4H-silicon carbide, lithium atom occupying a carbon lattice site, 4H phase, k site of the C sublattice, net charge -1, off-center relaxation of Li to a vacancy–interstitial-type geometry, N$_{def}$ = 1 x 10^20 cm^-3, no phonon scattering by free electrons or holes by r2SCAN + T-matrix and Boltzmann transport (remark: this method missed its lab check on dopants that give free carriers; the defect's scattering is probably a little low) => average phonon-defect scattering rate at 2 THz due to force-constant changes only 0.39 ns⁻¹, average phonon-defect scattering rate at 3 THz due to force-constant changes only 2.2 ns⁻¹, average phonon-defect scattering rate at 4 THz due to force-constant changes only 7.8 ns⁻¹, average phonon-defect scattering rate at 6 THz due to force-constant changes only 85 ns⁻¹, average phonon-defect scattering rate at 8 THz due to force-constant changes only 220 ns⁻¹, average phonon-defect scattering rate at 12 THz due to force-constant changes only 200 ns⁻¹